HSE06 predicts that Mn16PbGe [C2/m] has a density of states within about 0.4 eV of the Fermi energy of 0.521 states/eV per atom.
r2SCAN predicts that Ti2Mo2AgCu3 [P4mm] has a lattice parameter a of 3.193 Å, a lattice constant c of 11.48 Å, a density ρ of 8.321 g/cc and an average distance from each atom to its closest neighbor of 2.639 Å.
BEEF-vdW predicts that CrPt2Zn [P4/mmm] has a magnetic moment per atom of 0.00 μ_B/atom.
HSE06 gives Li<sub>2</sub>Ba<sub>7</sub>Sn<sub>2</sub>P<sub>12</sub>O<sub>40</sub> [P-1, No. 2] a V/N of 14.9 A^3/atom.
MACE-MPA-0 (machine-learned potential) gives scheelite-type LuVO<sub>4</sub> (-3.6% (110) biaxial strain, out-of-plane dimension fixed) a strain energy of 31.29 meV/atom and a mean biaxial stress (tension positive) of -12.56 GPa.
r2SCAN gives PdNb2Te6 [C2/m] a density of states within about 0.2 eV of the Fermi energy of 0.273 states/eV per atom.
HSE06 gives GaBN<sub>2</sub> [P-4m2, No. 115] (uniaxial strain ε = -1% along [110]) (remark: doubtful: the result may have an error that comes from the set-up or the analysis) an electron effective mass of 0.44 m₀.
PBEsol+DMFT predicts that Co<sub>3</sub>PtNi<sub>2</sub> [P2/m, No. 10] (uniaxial strain ε = +2.25% along [010]) has a calculated energy gap of 0.00 eV.